DFT results

compound & case & method & remark & ΔE$_{B}$(Ru 3d5/2) relative to the substrate line [eV] & ΔBE_initial(Ru 3d5/2) vs. substrate peak [eV] & final-state (screening) contribution to the Ru 3d5/2 binding energy shift from the substrate line [eV] \\
\hline
clean RuAl(110) surface & surface Ru atom (bonded to 6 Al and 4 Ru, and to Zn of the adsorbate; level with the adsorbate-free surface's top heavy atom; one of 2 alike) beside reacted ZnEt2 (split into C2H5Zn (on Ru) and C2H5 (on Ru)), adsorption density 1.00 nm⁻² & r2SCAN ΔSCF on r2SCAN+rVV10 geometries & its lab check passed, but had no case like this; other products may be lower & -0.14 & -0.06 & -0.08 \\